DFT results

Within HSE06+D3, YGaO3 (space group P4mm) is found to have a calculated Eg^dir of 5.215 eV.

Pd3Ni3Ag2AuSn6 (space group R3, #146) was studied in r2SCAN+rVV10, where its calculated electronic band gap equals 0.00 eV.